DFT results

a shorted capacitor of wurtzite AlN (0001) between Pt(110) electrodes, 8 cation planes thick, fcc Pt strained to fit the film, abrupt single-domain model / RPBE on r2SCAN+rVV10 geometries (remark: the same calculation in r2SCAN+rVV10 missed its lab check; an electrode reconstructed; includes any change in the interface's bonding) / Δφ_Bn on switching P from pointing toward the electrode to pointing away from it 0.14 eV
Hf/o-Hf₀.₅Zr₀.₅O₂/Hf stack in short circuit ((001)-oriented Pca2_1 film, (0001)-oriented metal), cation-ordered monodomain film of 8 cation layers, hcp Hf electrodes strained to the film lattice, sharp interfaces, P relative to cubic fluorite / RPBE on r2SCAN+rVV10 geometries (remark: the same calculation in r2SCAN+rVV10 missed its lab check; the electrode is strained by up to 5.1%; includes any change in the interface's bonding) / Δφ_Bn on switching P from pointing toward the electrode to pointing away from it -0.38 eV
Ru/o-Hf₀.₅Zr₀.₅O₂/Ru stack in short circuit ((111)-oriented Pca2_1 film, (0001)-oriented metal), 6 cation planes thick, ordered alloy, hcp Ru strained to fit the film, abrupt single-domain model, polarization counted from cubic fluorite, with 1/2 O removed for each outermost cation at its top interface, at the bottom electrode / LDA on r2SCAN+rVV10 geometries (remark: the same calculation in r2SCAN+rVV10 missed its lab check; includes any change in the interface's bonding) / Δφ_Bn on switching P from pointing toward the electrode to pointing away from it -0.22 eV
wurtzite Al₀.₆₇Sc₀.₃₃N(0001) film sandwiched between two Mo(110) electrodes under short-circuit boundary conditions, single-domain ordered alloy film of 10 cation planes, less abundant cation in zigzag chains, atomically sharp contacts to bcc molybdenum strained to the film / LDA on r2SCAN+rVV10 geometries (remark: the same calculation in r2SCAN+rVV10 missed its lab check; includes any change in the interface's bonding) / Δφ_Bn on switching P from pointing toward the electrode to pointing away from it -0.35 eV